Calculated properties

Task: estimate the r2SCAN+rVV10 result for the reaction C3H7* → H* + C3H6(g) (β-hydride elimination; the group's β H atom goes to the Ge atom that bore the alkyl) at the two atoms of one dimer (Ge-C3H7 and Ge-H) on otherwise H-covered Ge(001)-2×1 (2.56 nm² cell).
Answer: H-Ge distance at the transition state (a bond that the reaction forms) 1.68 Å, C-H distance at the transition state (a bond that the reaction breaks) 1.96 Å, Ge-C distance at the transition state (a bond that the reaction breaks, shorter of two) 2.18 Å, Ge-C distance at the transition state (a bond that the reaction breaks, longer of two) 2.49 Å and lower bound on the transition state's imaginary frequency 486 cm-1